Computed values

Task: estimate the r2SCAN on HSE06 geometries result for a Fe dopant on an Al site (Fe_{Al}) in AlN (charge 0, spin 5/2, about C3v symmetry).
Answer: total spin population on the Al atoms 0.14 electrons, total spin population on the Fe atoms 3.98 electrons and total spin population on the N atoms 0.88 electrons